r2SCAN+rVV10 run on a free-standing (100) film of 6 cation layers cut from polar orthorhombic (Pca21) Hf0.5Zr0.5O2, polar axis c, Hf and Zr in alternate planes, 1×2 cell, bare, doped with 1 Zn for Hf and 1 O vacancy per 51 Å² cell, dopants in the second cation layer at the face with the lower vacuum level before doping (remark: this method missed its lab check; the doped film is only metastable with the dopants in the middle; includes a rearrangement of a face with the dopants in the middle) finished: E_seg relative to the middle of the film (negative means favorable) = -0.536 eV per Zn